crystal; space group; theory; remark; energy of mixing from MgScTa and CdScTa in the I4mm structure [meV/atom]
orthorhombic Mg₂CdSc₃Ta₃; Fmm2; r2SCAN; doubtful: it includes the strain energy of another functional's geometry; -13.93